First-principles data

Compound  System  Theory  Remark  C_Q(¹¹⁵In) [MHz]  Electric field gradient asymmetry parameter
non-crystalline In-Zn oxide of metal composition In:Zn = 5:1  In atom (bonded to 6 O; 2.44 Å from the defect) at an O vacancy holding one H (charge +1; as H on metal; the missing O was bonded to 4 In; nearest metals In at 2.0 Å, In at 2.4 Å, In at 2.4 Å, In at 2.9 Å and In at 3.4 Å)  r²SCAN  such values missed their lab check, which had only other elements; a learned potential made the glass  175  0.37